Calculated properties

Formula  Space group  Method  Bulk elastic modulus [GPa]
Sc2BiRuO6 (scandium bismuth ruthenium oxide)  R3  MACE-MPA-0 (machine-learned potential)  145